Simulation summary

According to r2SCAN meta-GGA, Ca replacing Hf adjacent to C replacing O (Ca_Hf–C_O) in monoclinic HfO2 [No. 14] (remark: the host may rearrange around C_O–Ca_Hf(+4)) has a metastable ε(+4/+3) − Ev of 2.29 eV.
According to HSE06 hybrid DFT, N on O's site next to a vacancy of Al in alpha-Al2O3 [R-3c] (remark: N_O–v_Al(+2) can rearrange into a lower defect; N_O–v_Al can rearrange into a lower defect) has a metastable ε(+3/+2) − Ev of 0.79 eV and a metastable Ec − ε(+3/+2) of 7.32 eV.
According to HSE06 hybrid DFT, Ga on Hf's site next to Ga on Hf's site in HfZrO4 [Pc] (an ordered alloy) has a metastable ε(-1/-2) − Ev of 1.30 eV, a metastable Ec − ε(-1/-2) of 4.29 eV, a metastable ε(-2/-3) − Ev of 5.50 eV and a metastable Ec − ε(-2/-3) of 0.08 eV.
At the HSE06 hybrid DFT level, C on O's site next to F on O's site in monoclinic ZrO2 [P21/c] shows a metastable ε(+3/+2) − Ev of 2.55 eV, a metastable Ec − ε(+3/+2) of 2.66 eV, a metastable ε(+2/+1) − Ev of 2.84 eV, a metastable Ec − ε(+2/+1) of 2.37 eV, a metastable ε(+1/0) − Ev of 3.01 eV and a metastable Ec − ε(+1/0) of 2.20 eV.